Simulation summary

Crystal  Space group  Functional  Density [g/cc]  Average nearest-neighbor distance ⟨d_NN⟩ [Å]  a [Å]  Average Ca-site bond length (4 nearest neighbors) [Å]  expt.
cubic CaVO3  Pm-3m, no. 221  DFT-PBEsol  4.361  2.033  3.755  2.655  a = 3.76 Å (cubic perovskite); CaVO3 (perovskite type, Pnma): density = 4.291 g/cm³ (X-ray cell volume)